Computed values

- Ru<sub>2</sub>CoPd (P4/mmm), with the lattice vectors of Fe<sub>2</sub>CoPd: DFT-PBE density of states within about 0.2 eV of the Fermi energy 1.403 states/eV per atom, average Fermi velocity 3.120 10⁵ m/s, DOS spin polarization near E<sub>F</sub> -17.54 %, largest local spin magnetic moment μ<sub>spin</sub> 1.159 μ_B
- PdRu3SiGe3 (Pm): SevenNet-0 (machine-learned potential) isotropic shear modulus μ (Hill approximation) 35.33 GPa, modulus of elasticity (Hill average) 97.51 GPa
- In<sub>3</sub>PAs<sub>2</sub> (I-4m2), +3% (001) biaxial strain: DFT-PBEsol average volume per atom 28 Å^3/atom
- NbMo<sub>7</sub>N<sub>8</sub> (P3m1): DFT (LDA) density of states within about 0.4 eV of the Fermi energy 0.446 states/eV per atom
- SnReS<sub>4</sub> (P-6m2): PBE+D3(BJ) ΔH<sub>f</sub> -0.3 eV atom⁻¹
- cubic perovskite calcium metastannate (Pm-3m): PW91 (remark: without LO-TO splitting) highest optical phonon frequency at Γ 713 cm-1
- InAlSb2 (R3m), +1.5% biaxial strain in the (0001) plane: HSE06@PBE calculated minimum direct band gap 0.932 eV
- ordered ZnSe<sub>0.6</sub>Te<sub>0.4</sub> (Imm2), uniaxial [001] strain of +1%: DFT (r2SCAN) average volume per atom 25 Å^3/atom